Simulation summary

1. W-site Sc in free-standing 2H-WSe2 single layer: dielectric-dependent range-separated hybrid r²SCAN (remark: a further charge may be stable) most stable charge state for EF at midgap -1 e, maximum stable charge state 1 e, most negative stable charge state -2 e
2. Mo-site Ba in free-standing 2H-MoS2 single layer: HSE06 (remark: a further charge may be stable) most stable charge state for EF at midgap 0.00 e, maximum stable charge state 1 e, most negative stable charge state -1 e